ZnCa2Sb2 (#36) was studied in r2SCAN+rVV10, where its mean Bader basin volume (Ca) equals 15.1 Å³, its mean Bader basin volume (Zn) equals 18.3 Å³ and its mean Bader basin volume (Sb) equals 45.1 Å³.
Ba5Ge2Bi (#140) was studied in r2SCAN, where its mean Bader basin volume (Ba) equals 34.0 Å³, its mean Bader basin volume (Ge) equals 42.5 Å³ and its mean Bader basin volume (Bi) equals 61.6 Å³.
Ti6ZnC4 (Cmcm) was studied in r2SCAN, where its mean Bader basin volume (Ti) equals 9.4 Å³, its mean Bader basin volume (Zn) equals 21.3 Å³ and its mean Bader basin volume (C) equals 13.3 Å³.
C11H18O3S2 (#5) was studied in r2SCAN+rVV10, where its mean Bader basin volume (C) equals 7.7 Å³, its mean Bader basin volume (H) equals 6.5 Å³, its mean Bader basin volume (O) equals 14.9 Å³ and its mean Bader basin volume (S) equals 26.1 Å³.
Within r2SCAN, MgZn4S5 (P3m1) is found to have a mean Bader basin volume (Mg) of 6.1 Å³, a mean Bader basin volume (Zn) of 13.2 Å³ and a mean Bader basin volume (S) of 28.6 Å³.
ZnGaAl5 (P4/mmm) was studied in r2SCAN, where its mean Bader basin volume (Zn) equals 22.8 Å³, its mean Bader basin volume (Ga) equals 20.1 Å³ and its mean Bader basin volume (Al) equals 15.3 Å³.
Within r2SCAN+rVV10, AgRbTeCl6 (#149) is found to have a mean Bader basin volume (Rb) of 29.0 Å³, a mean Bader basin volume (Ag) of 19.7 Å³, a mean Bader basin volume (Te) of 17.3 Å³ and a mean Bader basin volume (Cl) of 33.9 Å³.
RhLaGe (#14) was studied in r2SCAN, where its mean Bader basin volume (La) equals 22.4 Å³, its mean Bader basin volume (Rh) equals 22.2 Å³ and its mean Bader basin volume (Ge) equals 21.1 Å³.
Within r2SCAN+rVV10, C6H10O5 (#4) is found to have a mean Bader basin volume (C) of 6.6 Å³, a mean Bader basin volume (H) of 4.7 Å³ and a mean Bader basin volume (O) of 15.9 Å³.
Within r2SCAN+rVV10, Ba6P3O (Cmc21) is found to have a mean Bader basin volume (Ba) of 32.9 Å³, a mean Bader basin volume (P) of 46.4 Å³ and a mean Bader basin volume (O) of 21.1 Å³.
Within r2SCAN+rVV10, C10H16F6N10O2Si (#2) is found to have a mean Bader basin volume (Si) of 2.3 Å³, a mean Bader basin volume (C) of 7.3 Å³, a mean Bader basin volume (O) of 19.5 Å³, a mean Bader basin volume (N) of 15.0 Å³, a mean Bader basin volume (H) of 2.9 Å³ and a mean Bader basin volume (F) of 14.5 Å³.
Within r2SCAN, Rh2FeZr5 (#55) is found to have a mean Bader basin volume (Zr) of 15.8 Å³, a mean Bader basin volume (Fe) of 22.5 Å³ and a mean Bader basin volume (Rh) of 26.1 Å³.
Within r2SCAN, ScHfZr2O (P4/mmm) is found to have a mean Bader basin volume (Sc) of 12.2 Å³, a mean Bader basin volume (Hf) of 28.5 Å³, a mean Bader basin volume (Zr) of 20.2 Å³ and a mean Bader basin volume (O) of 10.9 Å³.
ScNi3 (R-3m) was studied in r2SCAN, where its mean Bader basin volume (Sc) equals 10.6 Å³ and its mean Bader basin volume (Ni) equals 13.6 Å³.
AgTiHf2C (#123) was studied in r2SCAN, where its mean Bader basin volume (Hf) equals 15.0 Å³, its mean Bader basin volume (Ti) equals 11.6 Å³, its mean Bader basin volume (Ag) equals 28.0 Å³ and its mean Bader basin volume (C) equals 14.2 Å³.
Within r2SCAN, CoLaCa2Sr (#123) is found to have a mean Bader basin volume (Sr) of 36.2 Å³, a mean Bader basin volume (Ca) of 22.1 Å³, a mean Bader basin volume (La) of 41.0 Å³ and a mean Bader basin volume (Co) of 56.4 Å³.
TlHfTaO6 (P42nm) was studied in r2SCAN, where its mean Bader basin volume (Tl) equals 15.2 Å³, its mean Bader basin volume (Hf) equals 10.1 Å³, its mean Bader basin volume (Ta) equals 9.1 Å³ and its mean Bader basin volume (O) equals 13.6 Å³.
Within r2SCAN+U, Fe2P2O7 (P-1) is found to have a mean Bader basin volume (Fe) of 10.5 Å³, a mean Bader basin volume (P) of 2.7 Å³ and a mean Bader basin volume (O) of 13.8 Å³.
Zr2Hf3YN6 (#12) was studied in r2SCAN, where its mean Bader basin volume (Y) equals 12.2 Å³, its mean Bader basin volume (Hf) equals 10.9 Å³, its mean Bader basin volume (Zr) equals 12.4 Å³ and its mean Bader basin volume (N) equals 12.8 Å³.
Within r2SCAN, Mo5W (#65) is found to have a mean Bader basin volume (W) of 16.8 Å³ and a mean Bader basin volume (Mo) of 15.5 Å³.
Within r2SCAN+rVV10, Rb6Br2Cl3F (#12) is found to have a mean Bader basin volume (Rb) of 28.9 Å³, a mean Bader basin volume (Br) of 45.5 Å³, a mean Bader basin volume (Cl) of 40.0 Å³ and a mean Bader basin volume (F) of 23.7 Å³.
Within r2SCAN, In3Ir2Ti2Zr (#38) is found to have a mean Bader basin volume (Zr) of 13.7 Å³, a mean Bader basin volume (Ti) of 10.6 Å³, a mean Bader basin volume (Ir) of 23.6 Å³ and a mean Bader basin volume (In) of 21.9 Å³.
Within r2SCAN, GaRu4Hf3 (#166) is found to have a mean Bader basin volume (Hf) of 12.4 Å³, a mean Bader basin volume (Ru) of 19.4 Å³ and a mean Bader basin volume (Ga) of 13.2 Å³.
InPtPd (#11) was studied in r2SCAN, where its mean Bader basin volume (Pd) equals 16.3 Å³, its mean Bader basin volume (Pt) equals 19.1 Å³ and its mean Bader basin volume (In) equals 14.6 Å³.